Q: What does ωB97M-V/SMD//B3LYP-D4 with no outer waters give for the aqueous conversion of [Fe(OH)3(H2O)]⁻ (distorted tetrahedral, quintet) to [Fe(OH)3]⁻ (trigonal planar, quintet) (balanced by liquid water) (remark: not checked against measurements)?
A: The standard Gibbs free energy change at 25 °C is -16.9 kJ/mol.

Task: estimate the LC-ωPBE-D3(BJ)/SMD//B3LYP-D4 with no outer waters result for the aqueous conversion of [CeF3(H2O)5]⁺ (dodecahedral, singlet) to [CeF3(H2O)6]⁺ (tricapped trigonal prismatic, singlet) (balanced by liquid water) (remark: not checked against measurements).
Answer: standard Gibbs free energy change at 25 °C 24.7 kJ/mol

Q: What does ωB97M-V/SMD//B3LYP-D4 with no outer waters give for the aqueous conversion of [Fe(C4H5O4)(OH)(H2O)4]⁺ (octahedral, sextet, ligand bound by 1 carboxyl O, protonated at carboxyl O) to [Fe(C4H4O4)(H2O)4]⁺ (octahedral, sextet, ligand bound by 2 carboxyl O) (balanced by liquid water; ligand, in any protonation state: succinate) (remark: not checked against measurements)?
A: The standard Gibbs free energy change at 25 °C is 10.6 kJ/mol.

Task: estimate the r²SCAN-D4/SMD//B3LYP-D4 with no outer waters result for the aqueous conversion of [FeCl2(OH)(H2O)]⁻ (distorted tetrahedral, quintet) to [FeCl2(OH)]⁻ (trigonal planar, quintet) (balanced by liquid water) (remark: not checked against measurements).
Answer: standard Gibbs free energy change at 25 °C -2.0 kJ/mol

Q: What does r²SCAN-D4/SMD//B3LYP-D4 with no outer waters give for the aqueous conversion of [Ga(C6H6O7)(H2O)4]⁺ (octahedral, singlet, ligand bound by 1 alcohol O and 1 carboxyl O, protonated at carboxyl O ×2) to [Ga(C6H7O7)(OH)(H2O)3]⁺ (octahedral, singlet, ligand bound by 1 alcohol OH and 1 carboxyl O, protonated at carboxyl O ×2 and coordinated alcohol O) (balanced by liquid water; ligand, in any protonation state: citrate) (remark: not checked against measurements)?
A: The standard Gibbs free energy change at 25 °C is 15.3 kJ/mol.

Q: What does r²SCAN-D4/SMD//B3LYP-D4 with no outer waters give for the aqueous conversion of [GeCl3(OH)2]⁻ (trigonal bipyramidal, singlet) to [GeCl3(OH)2(H2O)]⁻ (octahedral, singlet) (balanced by liquid water) (remark: not checked against measurements)?
A: The standard Gibbs free energy change at 25 °C is 26.0 kJ/mol.

Q: What does ωB97M-V/SMD//B3LYP-D4 with 12 explicit outer waters and a learned potential's vibrations give for the aqueous conversion of [Hf(C6H5O7)(OH)2(H2O)2]⁻ (capped trigonal prismatic, singlet, ligand bound by 1 alcohol O and 2 carboxyl O, protonated at carboxyl O) to [Hf(C6H5O7)(OH)2(H2O)3]⁻ (dodecahedral, singlet, ligand bound by 1 alcohol O and 2 carboxyl O, protonated at carboxyl O) (balanced by liquid water; ligand, in any protonation state: citrate) (remark: not checked against measurements; unsure by about 10 kJ/mol)?
A: The standard Gibbs free energy change at 25 °C is 4.0 kJ/mol.

Task: estimate the LC-ωPBE-D3(BJ)/SMD//B3LYP-D4 with no outer waters result for the aqueous conversion of [Sn(C2H3N3)(OH)(H2O)2]⁺ (distorted seesaw, singlet, ligand bound by 1 ring N, protonated at ring N) to [Sn(C2H3N3)(OH)(H2O)]⁺ (trigonal pyramidal, singlet, ligand bound by 1 ring N, protonated at ring N) (balanced by liquid water; ligand, in any protonation state: 1,2,4-triazole) (remark: not checked against measurements).
Answer: standard Gibbs free energy change at 25 °C -10.5 kJ/mol